Calculated properties

Formula, Space group, Theory, Remark, Result
Si2TeS3, C2, GGA-PBEsol, -, average ε_∞ 6.383; average lattice thermal conductivity at room temperature 5.560 W/(m K); orientation-averaged phonon thermal conductivity at room temperature for isotopically pure material 5.676 W/(m K); mean long-wavelength refractive index 2.526
tetragonal Ba₂CaAu, "P4/mmm, no. 123", AM05, -, computed band-gap energy 0.0 eV
orthorhombic Ga₂AlP₂As, "Imm2, no. 44", HSE, -, computed band-gap energy 2.2 eV
rhombohedral Hf₂GaC, "R3m, no. 160", WC, doubtful: it includes the strain energy of another functional's geometry, E_f -0.8 eV atom⁻¹